formula, symmetry, theory, result
AsGa3Te3, #31, HSE06, calculated E_g (direct) 0.73 eV; calculated E_g (with SOC) 0.69 eV; calculated SOC-corrected minimum direct gap 0.69 eV
BGdO5Si, #144, r2SCAN, E_f -3.20 eV per atom